Calculated properties

Formula; Case; Method; Maximum Al–O bond distance in the adsorbate [Å]; Maximum C–O bond distance in the adsorbate [Å]; Length of the Al–N bond in the adsorbed state [Å]; Length of the C–N bond in the adsorbed state [Å]
Al(N(CH3)2)(acac) adsorbed on Al-terminated Ni2Al3(10-11); acac: acetylacetonate; rev-vdW-DF2; 1.83; 1.50; 1.93; 1.48